When Pd2CuSn (space group Pmm2) is calculated with DFT (PBEsol), the E_f is -0.4 eV per atom.

We ran DFT (PBE) on Ag2CuSn (space group P3m1) and found that its E_f is 0.2 eV per atom.

When rhombohedral PbB₂SiO₆ (space group R-3, No. 148) is calculated with DFT (PBE), the E_f is -2.2 eV per atom.

When WMo3S6Se2 (space group Cm) is calculated with PET-OMat-S+D3(BJ) (machine-learned potential), the E_f is -0.9 eV per atom.